{"compound": "full-Heusler Ba2AuSb", "system": "+4.5% biaxial strain in the (001) plane, other dimensions held", "method": "M08-HX", "calculated band gap [eV]": 2.7}